## hexagonal BaNbO3 [P63/mmc], Sb_Nb, 1 of 8 replaced
GGA-PBEsol results
substitution energy: 4.2 eV

## trigonal TiMo3S2Te6 [P3m1], As_Te (site 1 of 6), 1 of 24 replaced
LDA results
remark: doubtful: it includes the strain energy of another functional's geometry
substitution energy: 0.5 eV

## gamma-Ti3O5, Pt_Ti (site 2 of 2), 1 of 12 replaced
HSE06 results
remark: doubtful: it includes the strain energy of another functional's geometry
substitution energy: 5.7 eV

## tetragonal TiPd2 [I4/mmm], Li_Pd, 1 of 18 replaced
LDA results
remark: doubtful: it includes the strain energy of another functional's geometry
substitution energy: 0.4 eV

## hexagonal FrCdCl3 [P63/mmc], Te_Cl, 1 of 18 replaced
GGA-PBEsol results
substitution energy: 3.0 eV

## cubic NiZnAs [F-43m], Ag_Ni, 1 of 8 replaced
LDA results
remark: doubtful: it includes the strain energy of another functional's geometry
substitution energy: 1.2 eV

## monoclinic Ti3B4 [C2/m], Ag_Ti (7-fold site), 1 of 15 replaced
PET-OMAD-S (machine-learned potential) results
substitution energy: 3.4 eV

## orthorhombic La2Zn4GaAl3 [C222], Hf_La, 1 of 6 replaced
vdW-DF3-opt2 results
remark: doubtful: it includes the strain energy of another functional's geometry
substitution energy: 2.2 eV

## ScSnTe [P4/nmm], In substituting for Sc, 1 in 8
HSE06 results
substitution energy: 3.2 eV

## monoclinic Ga5Al2P4Sb3 [Cm], Ge_Sb (site 2 of 3), 1 of 9 replaced
HSE06 results
remark: doubtful: it includes the strain energy of another functional's geometry
substitution energy: 0.5 eV

## tetragonal Lu2MnSe4 [I41/amd], Hf_Lu, 1 of 8 replaced
SevenNet-l3i5 (machine-learned potential) results
substitution energy: 1.1 eV

## tetragonal Y2BiO2 [I4/mmm], Zn_Bi, 1 of 5 replaced
r²SCAN results
substitution energy: 1.7 eV

## tetragonal MgMoRh2 [P4/mmm], Cd_Mg, 1 of 8 replaced
GAM results
substitution energy: 0.5 eV

## tetragonal BaPtSnGe2 [I4mm], Ag_Pt, 1 of 5 replaced
r²SCAN results
substitution energy: 1.5 eV

## 1T-NbS2, Ge_Nb, 1 of 9 replaced
optB88-vdW results
remark: doubtful: it includes the strain energy of another functional's geometry
substitution energy: 2.6 eV

## hexagonal Th5Pb3 [P63/mcm], Ge_Pb, 1 of 12 replaced
r²SCAN results
substitution energy: -0.5 eV